Calculated properties

Task: estimate the r2SCAN result for N at the O position paired with Ga at the Al position (N_O–Ga_Al) in α-Al₂O₃ (charge state +4, C1 symmetry).
Answer: average distance between the defect N atom and 2 neighboring O atoms 1.381 Å and total magnetic moment (spin contribution) 1 μB

Q: What does PBEsol at r2SCAN's lattice give for Y at the Zr position paired with N at the O position (Y_Zr–N_O) in monoclinic ZrO₂ [P2₁/c, #14] (C1-symmetric defect at the 3-fold O site, q = +4) (remark: the structure may be metastable in r2SCAN)?
A: The average distance between the defect N atom and 2 neighboring O atoms is 1.270 Å.

Task: estimate the HSE06 at r2SCAN's lattice result for Al on Sc's site next to N on O's site in cubic Sc2O3 [Ia-3] (charge +4, C1 symmetry).
Answer: average distance between the defect N atom and 2 neighboring O atoms 1.313 Å and average distance between the defect Al atom and 3 neighboring O atoms 1.742 Å